Calculated properties

| Crystal | System | Functional | Remark | Result |
|---|---|---|---|---|
| antipolar orthorhombic (Pbca) HfO2 with Ti on 6.25% of the cation sites | clamped to the polar phase's (111) plane at -2% biaxial strain, in its own lowest orientation, one quasi-random Hf30Ti2O64 cell | r²SCAN+rVV10 | - | average AIM (Bader) charge of Ti 2.36 e; average AIM (Bader) charge of Hf 2.73 e; average AIM (Bader) charge of O -1.35 e |
| P42/nmc tetragonal Hf0.5Zr0.5O2 containing 12.5% titanium on the metal sites | coherent with the (111) plane of the polar phase at +2% biaxial strain, in its own most stable orientation, one SQS supercell (Hf14Zr14Ti4O64) | r²SCAN+rVV10 | the tetragonal cell is distorted, and is tetragonal only on average | average AIM (Bader) charge of Ti 2.35 e; average AIM (Bader) charge of Hf 2.73 e; average AIM (Bader) charge of Zr 2.70 e; average AIM (Bader) charge of O -1.33 e |